compound; functional; remark; result
oxygen vacancy in amorphous In–Ga–Zn–O (In:Ga:Zn = 1:4:1); HSE06; "a learned potential made the glass; not checked against measurements"; standard deviation over samples of the long-range migration barrier from the deepest site (charge +2) 0.35 eV
oxygen vacancy, amorphous InGaZnO₄, 3 K/ps cooling; HSE06; "a learned potential made the glass; not checked against measurements"; standard deviation over samples of the long-range migration barrier from the deepest site (charge +2) 0.25 eV
oxygen vacancy in amorphous In–Ga–Zn–O (In:Ga:Zn = 1:1:4); DD-PBE0; "a learned potential made the glass; not checked against measurements"; standard deviation over samples of the long-range migration barrier from the deepest site (charge +2) 0.14 eV
amorphous indium gallium zinc oxide (In:Ga:Zn = 2:2:1 in atomic ratio) with interstitial hydrogen; HISS; "a learned potential made the glass; the activation energy is too high, to judge by measurements"; standard deviation over samples of the long-range migration barrier from the deepest site (charge +1) 0.16 eV
interstitial H in amorphous In-Ga-Zn oxide (In:Ga:Zn = 3:2:1); DD-PBE0; "a learned potential made the glass; the activation energy is too high, to judge by measurements"; standard deviation over samples of the long-range migration barrier from the deepest site (charge +1) 0.17 eV
O-site vacancy in 3:1 In:Ga amorphous oxide (cation atomic ratio); HISS; "a learned potential made the glass; not checked against measurements"; standard deviation over samples of the long-range migration barrier from the deepest site (charge +2) 0.33 eV
interstitial H in non-crystalline In-Zn oxide of metal ratio In:Zn = 1:1; DD-PBE0; "a learned potential made the glass; the activation energy is too high, to judge by measurements"; standard deviation over samples of the long-range migration barrier from the deepest site (charge +1) 0.13 eV
a-Ga₂O₃ with interstitial H; HISS; "a learned potential made the glass; the activation energy is too high, to judge by measurements"; standard deviation over samples of the long-range migration barrier from the deepest site (charge +1) 0.15 eV
oxygen vacancy in amorphous In–Ga–Zn–O (In:Ga:Zn = 2:1:2); r2SCAN; "a learned potential made the glass; not checked against measurements"; standard deviation over samples of the long-range migration barrier from the deepest site (charge +2) 0.15 eV
oxygen vacancy in amorphous In–Ga–Zn–O (In:Ga:Zn = 3:1:1); DD-PBE0; "a learned potential made the glass; not checked against measurements"; standard deviation over samples of the long-range migration barrier from the deepest site (charge +2) 0.35 eV
interstitial H in non-crystalline In-Zn oxide of metal ratio In:Zn = 5:1; DD-PBE0; "a learned potential made the glass; the activation energy is too high, to judge by measurements"; standard deviation over samples of the long-range migration barrier from the deepest site (charge +1) 0.14 eV
an O vacancy in amorphous In-Ga oxide (In:Ga = 2:1); DD-PBE0; "a learned potential made the glass; not checked against measurements"; standard deviation over samples of the long-range migration barrier from the deepest site (charge +2) 0.19 eV
amorphous indium gallium zinc oxide (In:Ga:Zn = 1:3:6 in atomic ratio) with interstitial hydrogen; HSE06; "a learned potential made the glass; the activation energy is too high, to judge by measurements"; standard deviation over samples of the long-range migration barrier from the deepest site (charge +1) 0.08 eV
oxygen vacancy in amorphous In–Ga–Zn–O (In:Ga:Zn = 5:1:6); HSE06; "a learned potential made the glass; not checked against measurements"; standard deviation over samples of the long-range migration barrier from the deepest site (charge +2) 0.19 eV
amorphous indium gallium zinc oxide (In:Ga:Zn = 2:3:1 in atomic ratio) with interstitial hydrogen; r2SCAN; "a learned potential made the glass; the activation energy is too high, to judge by measurements"; standard deviation over samples of the long-range migration barrier from the deepest site (charge +1) 0.16 eV
interstitial H in non-crystalline In-Ga oxide of metal ratio In:Ga = 1:5; HSE06; "a learned potential made the glass; the activation energy is too high, to judge by measurements"; standard deviation over samples of the long-range migration barrier from the deepest site (charge +1) 0.15 eV
amorphous indium gallium zinc oxide (In:Ga:Zn = 2:1:1 in atomic ratio) with interstitial hydrogen; HSE06 (relaxed in HSE06); "a learned potential made the glass; the activation energy is too high, to judge by measurements"; standard deviation over samples of the long-range migration barrier from the deepest site (charge +1) 0.20 eV
O-site vacancy in 2:1 In:Zn amorphous oxide (cation atomic ratio); HSE06; "a learned potential made the glass; not checked against measurements"; standard deviation over samples of the long-range migration barrier from the deepest site (charge +2) 0.19 eV
an O vacancy in amorphous In-Ga-Zn oxide (In:Ga:Zn = 2:1:3); r2SCAN; "a learned potential made the glass; not checked against measurements"; standard deviation over samples of the long-range migration barrier from the deepest site (charge +2) 0.29 eV
O-site vacancy in 1:5 In:Zn amorphous oxide (cation atomic ratio); DD-PBE0; "a learned potential made the glass; not checked against measurements"; standard deviation over samples of the long-range migration barrier from the deepest site (charge +2) 0.25 eV
O-site vacancy in 1:1 In:Ga amorphous oxide (cation atomic ratio); HSE06; "a learned potential made the glass; not checked against measurements"; standard deviation over samples of the long-range migration barrier from the deepest site (charge +2) 0.29 eV
O-site vacancy in 2:1 Ga:Zn amorphous oxide (cation atomic ratio); HSE06 (relaxed in HSE06); "a learned potential made the glass; not checked against measurements"; standard deviation over samples of the long-range migration barrier from the deepest site (charge +2) 0.26 eV
oxygen vacancy in amorphous In–Ga–Zn–O (In:Ga:Zn = 1:3:2); HISS; "a learned potential made the glass; not checked against measurements"; standard deviation over samples of the long-range migration barrier from the deepest site (charge +2) 0.28 eV